Calculations on Pt5Sn2 (P4/mmm) with r²SCAN yield a mean Pt Bader volume of 18.8 Å^3 and a mean Sn Bader volume of 14.4 Å^3.
Calculations on MoPt6Cu (P4/mmm) with r²SCAN yield a mean Mo Bader volume of 11.8 Å^3, a mean Pt Bader volume of 16.0 Å^3 and a mean Cu Bader volume of 10.4 Å^3.
Calculations on C7H10BrNO4S (P-1) with r²SCAN+rVV10 yield a mean C Bader volume of 10.4 Å^3, a mean H Bader volume of 4.8 Å^3, a mean O Bader volume of 16.4 Å^3, a mean N Bader volume of 13.0 Å^3, a mean S Bader volume of 3.5 Å^3 and a mean Br Bader volume of 36.0 Å^3.
Calculations on TlGdS2 (R-3m) with r²SCAN+rVV10 yield a mean Tl Bader volume of 29.7 Å^3, a mean Gd Bader volume of 16.7 Å^3 and a mean S Bader volume of 29.4 Å^3.
With r²SCAN+rVV10, we obtain for C13H9CdNO4 (C2/c) a mean N Bader volume of 12.5 Å^3, a mean H Bader volume of 6.4 Å^3, a mean Cd Bader volume of 14.9 Å^3, a mean C Bader volume of 10.1 Å^3 and a mean O Bader volume of 16.1 Å^3.
Calculations on Ag2In8Ga3 (Cmmm) with r²SCAN yield a mean Ag Bader volume of 22.6 Å^3, a mean In Bader volume of 25.5 Å^3 and a mean Ga Bader volume of 21.0 Å^3.
Calculations on Rb3FeS3 (Cmce) with r²SCAN+rVV10 yield a mean Rb Bader volume of 28.9 Å^3, a mean Fe Bader volume of 11.5 Å^3 and a mean S Bader volume of 36.8 Å^3.
With r²SCAN+rVV10, we obtain for CsTlTiI6 (P312) a mean Cs Bader volume of 40.8 Å^3, a mean Tl Bader volume of 33.2 Å^3, a mean Ti Bader volume of 10.6 Å^3 and a mean I Bader volume of 51.9 Å^3.
With r²SCAN+rVV10, we obtain for C4H13N3NiO6V2 (P-1) a mean N Bader volume of 11.6 Å^3, a mean H Bader volume of 5.4 Å^3, a mean Ni Bader volume of 8.8 Å^3, a mean V Bader volume of 7.7 Å^3, a mean C Bader volume of 7.8 Å^3 and a mean O Bader volume of 17.2 Å^3.
With r²SCAN+rVV10, we obtain for TlNpSe2Cl (P21/m) a mean Tl Bader volume of 31.0 Å^3, a mean Np Bader volume of 20.1 Å^3, a mean Se Bader volume of 33.7 Å^3 and a mean Cl Bader volume of 33.7 Å^3.
Calculations on InTiMoO6 (P42nm) with r²SCAN+U yield a mean In Bader volume of 11.3 Å^3, a mean Ti Bader volume of 6.9 Å^3, a mean Mo Bader volume of 9.4 Å^3 and a mean O Bader volume of 12.6 Å^3.
With r²SCAN, we obtain for Zr3TiPd2 (Cmmm) a mean Zr Bader volume of 16.8 Å^3, a mean Ti Bader volume of 15.7 Å^3 and a mean Pd Bader volume of 24.6 Å^3.
Calculations on MgPtSi (Pnma) with r²SCAN yield a mean Mg Bader volume of 5.7 Å^3, a mean Pt Bader volume of 28.4 Å^3 and a mean Si Bader volume of 13.9 Å^3.
With r²SCAN, we obtain for LaRuAl4 (Pmma) a mean La Bader volume of 23.1 Å^3, a mean Ru Bader volume of 36.8 Å^3 and a mean Al Bader volume of 13.9 Å^3.
With r²SCAN, we obtain for BaCoRhGe2 (I-4m2) a mean Ba Bader volume of 26.1 Å^3, a mean Co Bader volume of 14.6 Å^3, a mean Rh Bader volume of 19.9 Å^3 and a mean Ge Bader volume of 21.2 Å^3.
With r²SCAN+rVV10, we obtain for C8H20Br2N2 (P21/c) a mean C Bader volume of 8.5 Å^3, a mean H Bader volume of 5.5 Å^3, a mean N Bader volume of 7.2 Å^3 and a mean Br Bader volume of 39.5 Å^3.